Computed values

Within ωB97X-D3(BJ), the post-reaction complex of the gas-phase protolysis Nb(CH3O)5 + HI → Nb(CH3O)4I + CH3OH (singlet) is found to have a r(Nb–O) of the scissile bond of 2.36 angstrom, a Mayer bond index of the Nb-O bond that the reaction cleaves of 0.29, a r(H–I) of the scissile bond of 2.66 angstrom, a Mayer bond index of the H-I bond that the reaction cleaves of 0.06, a Nb-I internuclear distance for the bond formed in going from reactants to products of 2.85 angstrom and a MBO of the Nb–I bond that forms in the reaction of 0.83.